cubic Laves phase Cr2Ti, Ag on the Ti site, substituted fraction x = 1/8 | OFR2 | ΔE_sub 2.34 eV
Cu2HgGeS2Te2 (Fmm2), Zn substituting for Cu, 1 in 8 | r2SCAN meta-GGA | ΔE_sub -0.22 eV
N2PU2 (P-3m1), Sb on the P site, substituted fraction x = 1/6 | r2SCAN meta-GGA (remark: doubtful: it includes the strain energy of another functional's geometry) | ΔE_sub 1.63 eV
cubic Al3Ti, Pt on the Al site, substituted fraction x = 1/24 | PET-OMat-S (machine-learned potential) | ΔE_sub -2.18 eV
δ-Al3Pd2, Ca on the Pd site, substituted fraction x = 1/18 | HSE06 hybrid DFT | ΔE_sub 4.13 eV
S2Zr (P63mc), Sb on the Zr site, substituted fraction x = 1/8 | rVV10 | ΔE_sub 4.69 eV
Ba2HfLaO6 (C2/m), Nb on the Hf site, substituted fraction x = 1/4 | GGA-PBEsol | ΔE_sub -0.70 eV
HgP2 (Cm), Sb on the P site (site 2 of 2), substituted fraction x = 1/24 | rVV10 | ΔE_sub 0.36 eV